Computed values

Q: What does PET-OMat-S (machine-learned potential) give for Cu₂InBS₄ (I4̄)?
A: The formation energy referenced to the I4̄2d phases of CuInS₂ and CuBS₂ is 27.94 meV atom⁻¹.

Q: What does optB86b-vdW give for NbVC (P4/nmm)?
A: The density of states within about 0.2 eV of the Fermi energy is 0.442 states/eV per atom.

Task: estimate the GGA-PBEsol result for Ba2ZnIn3 (Cm) (on the lattice of Ba2MgIn3).
Answer: room-temperature resistivity 81.0 μΩ-cm

Q: What does GGA-PBEsol give for BiGaO₃ (Cm)?
A: The volume per atom is 12.9 Å³ per atom.